Calculated properties

DFT (r2SCAN) run on Ta29AsN50 (space group No. 8) finished: E_form = -1.20 eV atom⁻¹
DFT (r2SCAN) run on Cu4WO5 (space group No. 79) finished: E_form = -1.19 eV atom⁻¹